Task: estimate the r²SCAN+rVV10 result for CoCp2 adsorbed on bare NiSi(010), in the setting Pnma, whose b is the shortest axis (molecular adsorption, coverage 0.89 nm⁻²) (remark: partly dissociated, with a bond stretched by over 18%; the thin slab distorts; the surface is metastable, as it has a lower form).
Answer: shortest C(adsorbate)-Si(surface) bond length 1.94 Å, largest Co-C bond length change upon adsorption 0.583 Å, largest C-C bond length change upon adsorption 0.134 Å and largest C-H bond length change upon adsorption 0.019 Å

Task: estimate the rev-vdW-DF2 result for CH3CNCH2 adsorbed on Co/Si-terminated CoSi2(110).
Answer: shortest adsorbate-to-substrate C–Si bond distance 1.99 Å, shortest adsorbate-to-substrate N–Si bond distance 1.79 Å, shortest adsorbate-to-substrate C–Co bond distance 1.92 Å, intra-adsorbate C–H bond length 1.10 Å, longest carbon-nitrogen bond length in the adsorbate 1.45 Å and carbon–carbon bond length in the adsorbate 1.50 Å

Q: What does rev-vdW-DF2 give for CHCHCHC/C49-TiSi2(021) (Si-terminated, a < c < b)?
A: The shortest adsorbate-to-substrate C–Si bond distance is 1.87 Å, the shortest adsorbate-to-substrate C–Ti bond distance is 2.31 Å, the longest carbon-carbon bond length in the adsorbate is 1.46 Å and the longest carbon-hydrogen bond length in the adsorbate is 1.11 Å.